First-principles data

TM predicts that Si replacing Ga in copper gallium aluminum telluride (CuGa4AlTe8) (P-42m, #111) (1/8 substitution) (remark: doubtful) has a net magnetic moment of the simulation cell (spin only) of 0.393 μB and a highest spin magnetic moment among all atomic sites of 0.044 μB.
r2SCAN meta-GGA predicts that Hg substituting for Ag in Sr2AgO2Br (R-3m) (1 in 4) has a net magnetic moment of the simulation cell (spin only) of 1 μB and a highest spin magnetic moment among all atomic sites of 0.276 μB.